DFT results

1. In2GaBSb3P (Pmm2): optB88-vdW (remark: doubtful: it includes the strain energy of another functional's geometry) enthalpy of formation 0.09 eV atom⁻¹
2. Ba2Bi2O2Te3 (C2/m): MACE-MPA-0 (machine-learned potential) (remark: without LO-TO splitting) ω_max(Γ) 511 cm-1
3. Zn2OSe (P3m1), at 1 GPa: r2SCAN (remark: without LO-TO splitting) ω_max(Γ) 485 cm-1
4. Cd2Fe3Si (R-3m), +2.4% biaxial strain in the (0001) plane: vdW-DF-cx electronic density of states near the Fermi level (within about 0.2 eV) 0.775 states/eV per atom, spin polarization near the Fermi level -56.05 %, maximum local spin moment 2.072 Bohr magnetons, average in-plane stress (σ_xx + σ_yy)/2 (tensile > 0) 5.608 GPa
5. BAl3N2As2 (Cm): r2SCAN+D3(BJ) computed electronic band gap 0.19 eV
6. Zr2PdAl3 (R-3m), +1.5% uniaxial strain along [1-100]: HSE06 volume per atom 17.4 Å^3/atom
7. SnCSi3 (Cm): PBEsol longitudinal sound speed in the polycrystalline material 6.518 km s⁻¹, transverse sound velocity v_t of the polycrystalline aggregate 3.652 km s⁻¹, θ_D from the mean sound velocity 464.2 K
8. orthorhombic tridymite (silica) (C2221), -3% uniaxial strain along [001]: PBEsol0 computed electronic band gap 8.23 eV [experiment: unstrained SiO2 (amorphous, fused silica): band gap 9.0 eV (298 K)]